Calculated properties

[r2SCAN+rVV10] amorphous Si3N4 with 4.3 NH2 and 4.3 NH per nm², (cyclopentadienyl)tris(dimethylamido)hafnium adsorbed on a full inhibitor layer of butyltrihydroxysilane (bound by Si(nBu)(OH)3 + NH2* → SiC4H11O3* + NH3; 3.4 per nm²), less one molecule per cell,, 1.16 nm² cell (remark: one patch of a glass that a learned potential made; the reference layer relaxed to a lower form; the slab has a lower form): shortest H–O distance between the molecule and an inhibitor (H in the molecule, O in the inhibitor) = 2.27 Å, height of the precursor Hf atom above the topmost heavy atom of the undisturbed layer = -0.1 Å, net molecular charge in the adsorbed state (Bader partitioning) = 0.02 e
[r2SCAN+rVV10] amorphous SiO2 with 4.1 OH per nm², (cyclopentadienyl)tris(dimethylamido)hafnium adsorbed on a full inhibitor layer of butyltrihydroxysilane (bound by Si(nBu)(OH)3 + H* → SiC4H11O2* + H2O; 2.8 per nm²), 1.45 nm² cell (remark: one patch of a glass that a learned potential made; the slab has a lower form): shortest H–O distance between the molecule and an inhibitor (H in the molecule, O in the inhibitor) = 2.36 Å, height of the precursor Hf atom above the topmost heavy atom of the undisturbed layer = 0.5 Å, net molecular charge in the adsorbed state (Bader partitioning) = 0.03 e
[r2SCAN+rVV10] bare Mo(110), Mo(C6H6)2 adsorbed on a full inhibitor layer of acetic acid (bound by AcOH → C2H3O* + O* + ½ H2; 3.9 per nm²), less one molecule per cell,, 1.54 nm² cell: shortest H–O distance between the molecule and an inhibitor (H in the molecule, O in the inhibitor) = 2.28 Å, height of the precursor Mo atom above the topmost heavy atom of the undisturbed layer = 2.3 Å, net molecular charge in the adsorbed state (Bader partitioning) = 0.40 e